Task: estimate the ωB97M-V//ωB97X-D3(BJ) result for the appearance of Cl⁺ from gaseous VCl3(NiPr2) under electron impact (co-products: VCl2(NiPr2) + 2 e⁻) (remark: not checked against measurements).
Answer: 0 K thermochemical threshold energy 16.08 eV

Task: estimate the ωB97X-D3(BJ) result for the activated complex through which RhHCl2 and SiH4 exchange ligands in the gas phase to form RhH2Cl and SiH3Cl (on the singlet surface).
Answer: magnitude of the imaginary wavenumber 221 1/cm, d(Rh–Si) of the additional bond between the reactants 2.39 Å, bond order (Mayer) of the additional Rh···Si bonding interaction between the reactants 0.71 and overall charge on the first reactant's atoms by Hirshfeld (stockholder) partitioning -0.11 e